MnFe<sub>2</sub>O<sub>4</sub> (manganese ferrite) (#216), at the lattice parameters of MnAl<sub>2</sub>O<sub>4</sub> | PBEsol | near-Fermi-level density of states (DOS, window half-width ≈ 0.4 eV) 0.760 states/eV per atom | spin polarisation near the Fermi level -84.88 % | maximum local spin moment 3.550 Bohr magnetons; vs experimental value: unstrained MnFe2O4 (spinel, Fd-3m): ordered moment 4.6 μB (for Mn, 4.2 K, tetrahedral A-site average, about 81% Mn, rest Fe, neutron diffraction)
Ti<sub>3</sub>MoSi<sub>2</sub>C<sub>6</sub> (#5), under biaxial strain of -1% in the (001) plane | LDA | near-Fermi-level density of states (DOS, window half-width ≈ 0.4 eV) 0.443 states/eV per atom